Simulation summary

orthorhombic perovskite PbZrO3 (Pbam) by DFT-r2SCAN => εs 99.7; vs observed: static permittivity = 110 (antiferroelectric)
In2SnTeO8 (Cmmm) by DFT-r2SCAN => εs 11.8
Ba2NbN3 (C2/c) by DFT-r2SCAN => εs 19.1
SnW2O8 (P2/c) by DFT-r2SCAN => εs 13.1
NiBr2 (R-3m) by r2SCAN+U+rVV10 and HSE06 => εs 6.0
Sr3Fe2O5 (Immm) by r2SCAN+U and HSE06 => εs 14.0
Mo3Te2Se4 (P3m1) by r2SCAN and r2SCAN+rVV10 => εs 14.1
Mg2In2Se5 (P-3m1) by r2SCAN and r2SCAN+rVV10 => εs 12.0
Sr2CoF6 (P21/c) by r2SCAN+U and HSE06 => εs 7.0
Ag2B2Se3S (C2) by DFT-r2SCAN => εs 10.3
Ba2Mn2Sb2O (P63/mmc) by r2SCAN+rVV10 and PBEsol+U => εs 16.3
Ca2W3O8 (Cm) by r2SCAN+U => εs 13.2